First-principles data

Formula; Space group; System; Method; Remark; Result
Ag; Fm-3m; free-standing 0.48 nm diameter [110] nanowire, 3 atoms per repeat; DFT-r2SCAN; not checked against measurements; "excess energy over the bulk crystal (0 K) 1.098 eV/atom; excess energy per nominal surface area (0 K) 1.21 J/m²"
Cu; Fm-3m; free-standing 0.57 nm diameter [111] nanowire, 14 atoms per repeat; DFT-r2SCAN; not checked against measurements; "excess energy over the bulk crystal (0 K) 1.013 eV/atom; excess energy per nominal surface area (0 K) 2.04 J/m²"
W; No. 229; substrate-free layer, 1.79 nm thick, parallel to the (110) plane, 8 atomic layers; PBEsol on rescaled r²SCAN geometries; not checked against measurements; "excess energy over the bulk crystal (0 K) 0.393 eV/atom; excess energy per nominal surface area (0 K) 3.58 J/m²"
NiAl; No. 221; substrate-free layer, 3.06 nm thick, parallel to the (111) plane, 37 atomic layers, both faces Al-terminated; RPBE on rescaled r²SCAN geometries; not checked against measurements; "excess energy over the bulk crystal (0 K, surplus atoms referred to Al metal) 0.068 eV/atom; excess energy per nominal surface area (0 K, surplus atoms referred to Al metal) 1.37 J/m²"